Computed values

[HSE06] zincblende Si0.5Ge0.5 (F-43m), interstitial Fe, an ordered alloy, charge +1, spin 3/2, about C3v symmetry, nucleus: Ge with 4 Si at 2.40 to 2.44 Å and 1 Fe at 2.84 Å, 2.84 Å from the atom with the most spin, mean of 3 alike (remark: the isotropic part lacks core polarization): principal HFCC A(⁷³Ge), smallest in magnitude = -2.30 MHz, principal HFCC A(⁷³Ge), intermediate in magnitude = -2.95 MHz, principal ⁷³Ge HFCC of greatest magnitude = -3.01 MHz
[HSE06] diamond-cubic Ge (Fd-3m), interstitial Ge, at the measured lattice, charge +1, spin 1/2, about Cs symmetry, nucleus: Ge with 5 Ge at 2.41 to 2.82 Å, 5.13 Å from the atom with the most spin (remark: this charge is never the stable one; the isotropic part lacks core polarization): principal HFCC A(⁷³Ge), smallest in magnitude = -15.7 MHz, principal HFCC A(⁷³Ge), intermediate in magnitude = -16.3 MHz, principal ⁷³Ge HFCC of greatest magnitude = -21.4 MHz
[HSE06] rutile germanium dioxide (P4_2/mnm), O vacancy complexed with a Ge vacancy, charge -1, spin 1/2, about Cs symmetry, nucleus: Ge with 6 O at 1.87 to 1.90 Å, 1.9 Å from the atom with the most spin (remark: the isotropic part lacks core polarization): principal HFCC A(⁷³Ge), smallest in magnitude = 11.3 MHz, principal HFCC A(⁷³Ge), intermediate in magnitude = 11.4 MHz, principal ⁷³Ge HFCC of greatest magnitude = 12.2 MHz